* a-InGaO (In:Ga = 1:5), O atom (neighbours Ga at 1.86 Å (which has 4 O), Ga at 1.93 Å (4 O), Ga at 1.94 Å (4 O); 2.1 Å from the defect) at an O vacancy (charge +2; the missing O was bonded to 3 Ga; nearest metals Ga at 2.0 Å, Ga at 2.2 Å, Ga at 2.3 Å, Ga at 3.2 Å and Ga at 3.9 Å), 1 eV broadening, energies calibrated against the measured ZnO peak: r2SCAN with a full core hole (remark: such values missed their lab check; a learned potential made the glass) O K-edge onset energy (σ = 0.25 Mb) 532.70 eV, center of mass of the O K-edge XAS spectrum between 528 and 548 eV 538.67 eV, 1st peak energy in O K-XANES (of 3 peaks) 534.2 eV, photon energy of O K-edge absorption peak 2 of 3 536.8 eV, oxygen K-edge NEXAFS peak position (3rd peak out of 3) 545.9 eV
* a-GaZnO (Ga:Zn = 1:2), O atom (of a hydroxyl; neighbours Zn at 2.06 Å (which has 4 O), Zn at 2.21 Å (4 O), Zn at 2.30 Å (5 O); H at 0.973 Å; 0.97 Å from the defect) at interstitial H (charge +1; as a hydroxyl; nearest metals Zn at 2.5 Å, Zn at 2.5 Å, Zn at 2.7 Å, Zn at 2.9 Å and Zn at 3.2 Å), 1 eV broadening, energies calibrated against the measured ZnO peak: r2SCAN with a full core hole (remark: such values missed their lab check; a learned potential made the glass; includes a lasting rearrangement of the glass) O K-edge onset energy (σ = 0.25 Mb) 533.27 eV, center of mass of the O K-edge XAS spectrum between 528 and 548 eV 538.66 eV, 1st peak energy in O K-XANES (of 2 peaks) 535.5 eV, photon energy of O K-edge absorption peak 2 of 2 537.9 eV
* a-GaZnO (Ga:Zn = 1:5), O atom (neighbours Ga at 1.81 Å (which has 4 O), Zn at 1.91 Å (4 O), Zn at 2.01 Å (4 O)), no defects, quench #2, broadening = 1 eV, energy calibrated to expt. ZnO peak: r2SCAN with a full core hole (remark: such values missed their lab check; a learned potential made the glass) O K-edge onset energy (σ = 0.25 Mb) 532.07 eV, center of mass of the O K-edge XAS spectrum between 528 and 548 eV 538.41 eV, 1st peak energy in O K-XANES (of 2 peaks) 536.1 eV, photon energy of O K-edge absorption peak 2 of 2 545.7 eV
* amorphous Ga-Zn oxide (Ga:Zn = 2:1), O atom (neighbours Ga at 1.85 Å (which has 4 O), Zn at 1.94 Å (4 O), Zn at 2.09 Å (4 O), Zn at 2.14 Å (2 O); 2.93 Å from the defect) at an O vacancy (charge 0; the missing O was bonded to 1 Ga and 2 Zn; nearest metals Zn at 1.3 Å, Ga at 1.8 Å, Zn at 2.8 Å, Ga at 3.0 Å and Zn at 3.1 Å), 1 eV broadening, energy scale calibrated to ZnO's measured peak: LAK with a full core hole on r2SCAN geometries (remark: such values missed their lab check; a learned potential made the glass; includes a lasting rearrangement of the glass) O K-edge onset energy (σ = 0.25 Mb) 531.80 eV, center of mass of the O K-edge XAS spectrum between 528 and 548 eV 538.21 eV, 1st peak energy in O K-XANES (of 2 peaks) 535.0 eV, photon energy of O K-edge absorption peak 2 of 2 543.9 eV
* amorphous In-Ga-Zn oxide (In:Ga:Zn = 2:1:3), O atom (neighbours Ga at 1.91 Å (which has 4 O), In at 2.16 Å (6 O), In at 2.19 Å (6 O), In at 2.30 Å (6 O)), defect-free, quenched sample 6, 1 eV broadening, energy scale calibrated to ZnO's measured peak: LAK with a full core hole on r2SCAN geometries (remark: such values missed their lab check; a learned potential made the glass) O K-edge onset energy (σ = 0.25 Mb) 531.91 eV, center of mass of the O K-edge XAS spectrum between 528 and 548 eV 538.58 eV, 1st peak energy in O K-XANES (of 2 peaks) 533.6 eV, photon energy of O K-edge absorption peak 2 of 2 538.1 eV
* amorphous Ga-Zn oxide (Ga:Zn = 1:1), O atom (neighbours Zn at 1.96 Å (which has 4 O), Zn at 1.98 Å (4 O), Zn at 2.02 Å (4 O), Zn at 2.09 Å (5 O)), defect-free, quenched sample 2, 1 eV broadening, energy scale calibrated to ZnO's measured peak: LAK with a full core hole on r2SCAN geometries (remark: such values missed their lab check; a learned potential made the glass) O K-edge onset energy (σ = 0.25 Mb) 532.13 eV, center of mass of the O K-edge XAS spectrum between 528 and 548 eV 538.30 eV, 1st peak energy in O K-XANES (of 2 peaks) 533.8 eV, photon energy of O K-edge absorption peak 2 of 2 537.7 eV
* a-GaZnO (Ga:Zn = 5:1), O atom (neighbours Ga at 1.91 Å (which has 4 O), Ga at 1.93 Å (4 O), Ga at 2.00 Å (4 O); 2.1 Å from the defect) at an O vacancy (charge +2; the missing O was bonded to 3 Ga; nearest metals Ga at 1.9 Å, Ga at 2.8 Å, Ga at 2.9 Å, Ga at 3.1 Å and Ga at 3.6 Å), 1 eV broadening, energies calibrated against the measured ZnO peak: LAK with a full core hole on r2SCAN geometries (remark: such values missed their lab check; a learned potential made the glass; includes a lasting rearrangement of the glass) O K-edge onset energy (σ = 0.25 Mb) 532.44 eV, center of mass of the O K-edge XAS spectrum between 528 and 548 eV 538.40 eV, 1st peak energy in O K-XANES (of 2 peaks) 533.6 eV, photon energy of O K-edge absorption peak 2 of 2 542.0 eV
* a-InGaO (In:Ga = 2:1), O atom (neighbours Ga at 1.93 Å (which has 4 O), In at 2.11 Å (5 O), In at 2.28 Å (6 O), In at 2.44 Å (6 O)), no defects, quench #6, broadening = 1 eV, energy calibrated to expt. ZnO peak: r2SCAN with half a core hole (remark: such values missed their lab check; a learned potential made the glass) O K-edge onset energy (σ = 0.25 Mb) 531.96 eV, center of mass of the O K-edge XAS spectrum between 528 and 548 eV 538.51 eV, 1st peak energy in O K-XANES (of 2 peaks) 533.9 eV, photon energy of O K-edge absorption peak 2 of 2 539.1 eV
* a-InZnO (In:Zn = 1:1), O atom (neighbours In at 2.04 Å (which has 5 O), In at 2.12 Å (5 O), In at 2.27 Å (6 O); 3.03 Å from the defect) at an O vacancy (charge +2; the missing O was bonded to 4 In; nearest metals In at 2.6 Å, In at 2.7 Å, In at 2.7 Å, In at 2.8 Å and Zn at 3.4 Å), 1 eV broadening, energies calibrated against the measured ZnO peak: r2SCAN with half a core hole (remark: such values missed their lab check; a learned potential made the glass; includes a lasting rearrangement of the glass) O K-edge onset energy (σ = 0.25 Mb) 530.83 eV, center of mass of the O K-edge XAS spectrum between 528 and 548 eV 538.19 eV, 1st peak energy in O K-XANES (of 3 peaks) 533.0 eV, photon energy of O K-edge absorption peak 2 of 3 535.1 eV, oxygen K-edge NEXAFS peak position (3rd peak out of 3) 538.7 eV
* a-InGaO (In:Ga = 1:2), O atom (neighbours Ga at 1.78 Å (which has 4 O), In at 1.97 Å (4 O); 2.92 Å from the defect) at an O vacancy (charge 0; the missing O was bonded to 2 In and 1 Ga; nearest metals In at 1.8 Å, Ga at 1.8 Å, In at 2.5 Å, Ga at 3.6 Å and Ga at 3.6 Å), 1 eV broadening, energies calibrated against the measured ZnO peak: LAK with a full core hole on r2SCAN geometries (remark: such values missed their lab check; a learned potential made the glass) O K-edge onset energy (σ = 0.25 Mb) 530.07 eV, center of mass of the O K-edge XAS spectrum between 528 and 548 eV 538.27 eV, 1st peak energy in O K-XANES (of 4 peaks) 530.6 eV, photon energy of O K-edge absorption peak 2 of 4 534.2 eV, oxygen K-edge NEXAFS peak position (3rd peak out of 4) 538.1 eV, O K-edge XAS peak position (4th of 4 peaks) 541.0 eV
* amorphous InGaZnO4 of low density (5.24 g/cm³), O atom (neighbours Ga at 1.83 Å (which has 4 O), Zn at 1.99 Å (4 O), In at 2.04 Å (5 O)), defect-free, quenched sample 7, rearranged to a lower form, 1 eV broadening, energy scale calibrated to ZnO's measured peak: r2SCAN with half a core hole (remark: such values missed their lab check; a learned potential made the glass) O K-edge onset energy (σ = 0.25 Mb) 531.50 eV, center of mass of the O K-edge XAS spectrum between 528 and 548 eV 538.81 eV, 1st peak energy in O K-XANES (of 3 peaks) 535.1 eV, photon energy of O K-edge absorption peak 2 of 3 538.2 eV, oxygen K-edge NEXAFS peak position (3rd peak out of 3) 540.8 eV
* amorphous InGaZnO_x (In/Ga/Zn molar ratio 1/3/2), O atom (neighbours Zn at 1.91 Å (which has 4 O), Zn at 1.94 Å (4 O), Zn at 1.97 Å (4 O), Zn at 2.01 Å (5 O)), no defects, quench #5, broadening = 1 eV, energy calibrated to expt. ZnO peak: r2SCAN with half a core hole (remark: such values missed their lab check; a learned potential made the glass) O K-edge onset energy (σ = 0.25 Mb) 532.04 eV, center of mass of the O K-edge XAS spectrum between 528 and 548 eV 539.35 eV, 1st peak energy in O K-XANES (of 4 peaks) 534.9 eV, photon energy of O K-edge absorption peak 2 of 4 536.9 eV, oxygen K-edge NEXAFS peak position (3rd peak out of 4) 540.1 eV, O K-edge XAS peak position (4th of 4 peaks) 542.0 eV